First-principles data

* inverse spinel zinc orthostannate in #91, Mo(i): DD-RSH-CAM (remark: the guest may have taken a host atom's site; this charge state isn't settled) r_min(Mo–O), charge state q = +4 1.93 Å, r_min(Mo–O), charge state q = +3 2.06 Å
* monoclinic zirconia, Mo(i): r2SCAN r_min(Mo–O), charge state q = -2 2.15 Å
* cubic scandium oxide, Mo(i): HSE06 r_min(Mo–O), charge state q = +6 1.87 Å, r_min(Mo–O), charge state q = +5 1.86 Å, r_min(Mo–O), charge state q = +4 1.94 Å, r_min(Mo–O), charge state q = +3 2.07 Å, r_min(Mo–O), charge state q = +2 2.11 Å, r_min(Mo–O), charge state q = +1 2.16 Å
* lead zirconate in #55, Mo(Pb), at the 4h position with 8 O nearest neighbours, average bond length 2.73 Å: r2SCAN (remark: this charge state isn't settled) r_min(Mo–O), charge state q = +4 1.72 Å, Δr(Mo) from the lattice site, q = +4 0.77 Å, r_min(Mo–O), charge state q = +3 1.72 Å, Δr(Mo) from the lattice site, q = +3 0.72 Å, r_min(Mo–O), charge state q = +2 1.98 Å, Δr(Mo) from the lattice site, q = +2 0.63 Å
* rutile GeO2 in P42/mnm, interstitial Mo: HSE06 (remark: this charge state isn't settled) r_min(Mo–O), charge state q = +6 1.75 Å, r_min(Mo–O), charge state q = +5 1.75 Å, r_min(Mo–O), charge state q = +4 1.82 Å, r_min(Mo–O), charge state q = +3 1.89 Å, r_min(Mo–O), charge state q = +2 1.95 Å
* ZrSiO4 in I41/amd, Mo on Zr's site: HSE06 r_min(Mo–O), charge state q = -1 2.10 Å, Δr(Mo) from the lattice site, q = -1 0.34 Å, r_min(Mo–O), charge state q = -2 2.18 Å, Δr(Mo) from the lattice site, q = -2 0.02 Å